r²SCAN+rVV10//rev-vdW-DF2 gives the reaction Ir(C2H4)2(acac)* → Ir(C2H4)(acac)* + C2H4* on Ir(111) precovered with 5.0 C2H5 per nm² (1.61 nm² cell, acac: acetylacetonate) (remark: the same calculation in rev-vdW-DF2 missed its lab check on clean surfaces' barriers; any barrier to entering the layer is left out; DFT didn't follow the whole path) an energy of the transition state relative to the gas-phase reactant of 0.89 eV.
optB88-vdW//rev-vdW-DF2 predicts that the reaction MoH2Cp2* → MoHCp2* + H* on Si-terminated tetragonal MoSi2(112) precovered with 3.6 N(CH3)2 per nm² (A = 1.65 nm²) (remark: the same calculation in rev-vdW-DF2 missed its lab check on clean surfaces' barriers; any barrier to entering the layer is left out) has an energy of the transition state relative to the gas-phase reactant of 0.16 eV.
RPBE//rev-vdW-DF2 gives the reaction Rh(C2H4)2(Cp)* → Rh(cyclo[CCHCHCHCH])(C2H4)2* + H* on Rh(100) (remark: the barrier may be far too high, as the path may not begin at the reactant's lowest pose) an energy of the transition state relative to the gas-phase reactant of -0.11 eV.
r²SCAN+rVV10//rev-vdW-DF2 predicts that the reaction CH3OH* → CH3O* + H* on Mo(321) precovered with 9.0 CO per nm² (1.11 nm² cell) (remark: the same calculation in rev-vdW-DF2 missed its lab check on clean surfaces' barriers; the layer has a lower arrangement that the search missed; the layer rearranges into a higher form than its reference, and a lower one may exist; the search may have missed a lower arrangement of the layer; any barrier to entering the layer is left out) has an energy of the transition state relative to the gas-phase reactant of -0.38 eV.
optB88-vdW//rev-vdW-DF2 gives the transfer of the cyclopentadienyl ring from adsorbed CpAl(CH$_3$CH(CH$_2$)CH$_3$)2 to the Al/Ru-terminated RuAl(110) surface to leave adsorbed Al(CH$_3$CH(CH$_2$)CH$_3$)2 (remark: the same calculation in rev-vdW-DF2 missed its lab check) an energy of the transition state relative to the gas-phase reactant of -2.92 eV.
optB88-vdW//rev-vdW-DF2 predicts that MoBr$_4$* → MoBr$_3$* + Br* on I-precovered, Si-terminated Mo$_3$Si(110) (5.9 I/nm²) (A = 1.35 nm²) (remark: the same calculation in rev-vdW-DF2 missed its lab check on clean surfaces' barriers; any barrier to entering the layer is left out) has an energy of the transition state relative to the gas-phase reactant of 0.01 eV.
r²SCAN+rVV10//rev-vdW-DF2 gives the reaction Sc(N(CH3)2)3* → Sc(CH3NCH2)(N(CH3)2)2* + H* on Al/Sc-terminated Al3Sc(111) precovered with 15.3 Al per nm² (2.03 nm² cell) (remark: the same calculation in rev-vdW-DF2 missed its lab check on clean surfaces' barriers; the barrier may be far too high, as the path may not begin at the reactant's lowest pose; the surface itself rearranges; only an estimate, as no saddle converged) an energy of the transition state relative to the gas-phase reactant of -3.18 eV and an energy of the transition state less that on the clean surface, both relative to the gas of -1.04 eV.
RPBE//rev-vdW-DF2 gives *CH$_3$CH(CH$_3$)OH → *CH$_3$CH(CH$_3$)O + *H on CH$_3$*-precovered Ru(0001), 5.9 CH$_3$* nm⁻² (A = 1.02 nm²) (remark: any barrier to entering the layer is left out) an energy of the transition state relative to the gas-phase reactant of 1.07 eV.
rev-vdW-DF2 gives the reaction NbH3Cp2* → NbH2Cp2* + H* on Si-terminated NbSi2(10-12) precovered with 4.9 I per nm² (A = 2.05 nm²) (remark: this method missed its lab check on clean surfaces' barriers; the surface itself rearranges; any barrier to entering the layer is left out) an energy of the transition state relative to the gas-phase reactant of -0.35 eV.
RPBE//rev-vdW-DF2 gives the surface reaction Ni(CH$_2$CHCH$_2$)$_2$(ads) → Ni(CH$_2$CHCH$_2$)(ads) + CH$_2$CHCH$_2$(ads) on Al/Ni-terminated NiAl(110) with preadsorbed Ni at a coverage of 22.4 nm⁻² (A = 0.94 nm²) (remark: the barrier may be too high, as the path starts above the reactants' lowest state; the saddle has no imaginary mode on a rigid slab; the surface itself rearranges; the layer rearranges into a higher form than its reference, and a lower one may exist; the saddle is mainly another motion than the bond's breaking) an energy of the transition state relative to the gas-phase reactant of -1.66 eV.
rev-vdW-DF2 gives the reaction Co(EtCp)2* → Co(cyclo[C(CHCH3)CHCHCHCH])(EtCp)* + H* on Si-terminated CoSi2(111) precovered with 4.7 I per nm² (A = 1.49 nm²) (remark: this method missed its lab check on clean surfaces' barriers) an energy of the transition state relative to the gas-phase reactant of -0.44 eV and an energy of the transition state less that on the clean surface, both relative to the gas of 0.11 eV.
rev-vdW-DF2 predicts that the reaction Ti(CH3)Cl3* → TiCl3* + CH3* on Si-terminated C54-TiSi2(111) precovered with 8.8 CH3 per nm² (A = 1.36 nm²) (remark: this method missed its lab check on clean surfaces' barriers; the surface itself rearranges; the layer rearranges into a higher form than its reference, and a lower one may exist; may include a further rebuilding of the surface; only an estimate, as no saddle converged) has an energy of the transition state relative to the gas-phase reactant of 1.92 eV.
RPBE//rev-vdW-DF2 predicts that the reaction SiH$_2$Cl$_2$* → SiH$_2$Cl* + Cl* on Si-terminated IrSi(011) (axes b < a < c) precovered with 5.1 F per nm² (A = 1.57 nm²) (remark: any barrier to entering the layer is left out; only an estimate, as no saddle converged) has an energy of the transition state relative to the gas-phase reactant of 1.28 eV.
r²SCAN+rVV10//rev-vdW-DF2 gives HCl_ad → Cl_ad + H_ad on WSi$_2$(112) (tetragonal, Si termination, preadsorbed F at 12.1 nm⁻²) (A = 1.24 nm²) (remark: the same calculation in rev-vdW-DF2 missed its lab check on clean surfaces' barriers; the layer has a lower arrangement that the search missed; the surface itself rearranges; the layer rearranges into a higher form than its reference, and a lower one may exist; the search may have missed a lower arrangement of the layer; may include a further rebuilding of the surface; the saddle is mainly another motion than the bond's breaking) an energy of the transition state relative to the gas-phase reactant of 0.66 eV and an energy of the transition state less that on the clean surface, both relative to the gas of 0.73 eV.
rev-vdW-DF2 predicts that the reaction Cu(acac)2* → Cu(CH3C(O)CHC(CH2)O)(acac)* + H* on Al-terminated θ-CuAl2(001) precovered with 16.4 H per nm² (1.83 nm² cell, acac: acetylacetonate) (remark: this method missed its lab check on clean surfaces' barriers; the barrier may be too high, as the path starts above the reactants' lowest state; the surface itself rearranges; the layer rearranges into a higher form than its reference, and a lower one may exist; may include a further rebuilding of the surface) has an energy of the transition state relative to the gas-phase reactant of -2.37 eV.
RPBE//rev-vdW-DF2 predicts that the reaction PtCl2(CO)2* → PtCl2(CO)* + CO* on Si-terminated PtSi(011) (axes b < a < c) precovered with 5.7 Cl per nm² (A = 1.58 nm²) (remark: the saddle has no imaginary mode on a rigid slab; the surface itself rearranges; the layer rearranges into a higher form than its reference, and a lower one may exist) has an energy of the transition state relative to the gas-phase reactant of 3.28 eV.